Calculated properties

We ran rev-vdW-DF2 on RhF₆ adsorbed on the Rh(111) surface precovered with 6.0 × 10^14 CH₃/cm² (simulation cell of 1.01 nm² in the surface plane) (remark: the search may have missed a lower arrangement of the layer) and found that its shortest bond from adsorbate F to surface Rh is 2.08 Å and its longest Rh-F bond length within the adsorbate is 2.00 Å.